First-principles data

According to r2SCAN, Ba2IrO6 (Fm-3m, #225) has a magnitude of ms(Ir) with SOC of 0.25 μB and a total spin moment (SOC included) of 0.67 μB per formula unit. According to r2SCAN, Br2Cu2O6PbSe2 (Cmcm, #63) has a magnitude of ms(Cu) with SOC of 0.66 μB. According to r²SCAN+rVV10, Tl2Cr2TeSe6 (C2/m) has a magnitude of ms(Cr) with SOC of 2.94 μB and a total spin moment (SOC included) of 5.99 μB per formula unit. According to r²SCAN+rVV10, Co2La5Te2 (Cmcm, #63) has a magnitude of ms(Co) with SOC of 1.57 μB. According to r²SCAN+rVV10, CsFTe2U (P21/m, #11) has a magnitude of ms(U) with SOC of 1.54 μB and a total spin moment (SOC included) of 1.89 μB per formula unit. According to r2SCAN, Ca2NiIr4Ge3 (P-4m2) has a magnitude of ms(Ni) with SOC of 0.43 μB and a total spin moment (SOC included) of 0.50 μB per formula unit. According to r²SCAN+rVV10, Cl3SU (Imma, #74) has a magnitude of ms(U) with SOC of 1.03 μB. According to r²SCAN+U, CaNa2NpO4 (P2/m, #10) has a magnitude of ms(Np) with SOC of 2.44 μB and a total spin moment (SOC included) of 2.87 μB per formula unit. According to r2SCAN, Al2AuCo (P4/mmm, #123) has a magnitude of ms(Co) with SOC of 1.15 μB. At the r²SCAN+U level, Cl6KSrU (P-31c, #163) shows a magnitude of ms(U) with SOC of 2.62 μB and a total spin moment (SOC included) of 2.90 μB per formula unit. According to r2SCAN, Mn2Si2Yb (I4/mmm, #139) has a magnitude of ms(Mn) with SOC of 3.28 μB. At the r²SCAN+rVV10 level, CeRb3Se6Th2 (C2/m, #12) shows a magnitude of ms(Ce) with SOC of 1.13 μB and a total spin moment (SOC included) of 1.72 μB per formula unit. According to r2SCAN, Gd2Pd3PtSn2 (P3m1, #156) has a magnitude of ms(Gd) with SOC of 7.07 μB and a total spin moment (SOC included) of 14.55 μB per formula unit. At the r2SCAN level, InLi4O6Os (C2, #5) shows a magnitude of ms(Os) with SOC of 1.36 μB. According to r2SCAN, CoNPtSr2 (P4/mmm, #123) has a magnitude of ms(Co) with SOC of 1.40 μB. At the r2SCAN level, MgAlCm3S7 (P63, #173) shows a Cm spin moment magnitude (with SOC) of 6.55 μB. According to r2SCAN, Ni5Pt2 (C2/m, #12) has a magnitude of ms(Ni) with SOC of 0.84 μB, a magnitude of ms(Pt) with SOC of 0.34 μB and a total spin moment (SOC included) of 4.49 μB per formula unit. At the r2SCAN level, NaO8PuS2 (I-4, #82) shows a magnitude of ms(Pu) with SOC of 4.38 μB and a total spin moment (SOC included) of 4.86 μB per formula unit. According to r2SCAN, AcIrO6Ra2 (R-3, #148) has a magnitude of ms(Ir) with SOC of 0.78 μB and a total spin moment (SOC included) of 1.78 μB per formula unit. At the r²SCAN+rVV10 level, I4PuTl (C2/m, #12) shows a magnitude of ms(Pu) with SOC of 4.75 μB. According to r²SCAN+rVV10, KSe2Yb (R-3m, #166) has a magnitude of ms(Yb) with SOC of 0.61 μB. According to r2SCAN, Fe4MgSn6 (I-42m, #121) has a magnitude of ms(Fe) with SOC of 2.28 μB. According to r2SCAN, CoNiSb (P4/nmm) has a magnitude of ms(Co) with SOC of 1.82 μB. According to r2SCAN, CaO4Pu (R-3m, #166) has a magnitude of ms(Pu) with SOC of 1.81 μB and a total spin moment (SOC included) of 1.93 μB per formula unit. According to r²SCAN+rVV10, Cl2Cs2EuI2 (I4/mmm, #139) has a magnitude of ms(Eu) with SOC of 6.82 μB and a total spin moment (SOC included) of 6.98 μB per formula unit. At the r2SCAN level, N2NiRa2 (I4/mmm, #139) shows a magnitude of ms(Ni) with SOC of 1.02 μB and a magnitude of ms(N) with SOC of 0.28 μB. At the r²SCAN+U+rVV10 level, Cl4I2Rb2W (I4/mmm, #139) shows a magnitude of ms(W) with SOC of 1.22 μB. At the r2SCAN level, Mn3Nb2Pt (R-3m, #166) shows a magnitude of ms(Mn) with SOC of 3.22 μB. At the r2SCAN level, SnTa6Ti (Amm2, #38) shows a magnitude of ms(Ti) with SOC of 0.14 μB and a total spin moment (SOC included) of 0.36 μB per formula unit. At the r2SCAN level, K2Ni2PuS4 (C2/m, #12) shows a magnitude of ms(Ni) with SOC of 1.03 μB, a magnitude of ms(Pu) with SOC of 4.23 μB and a magnitude of ms(S) with SOC of 0.12 μB. At the r2SCAN level, W4Mn3 (P6/mmm) shows a magnitude of ms(Mn) with SOC of 2.46 μB. At the r2SCAN level, CoRh5Ir4 (P4/mmm) shows a magnitude of ms(Co) with SOC of 2.20 μB.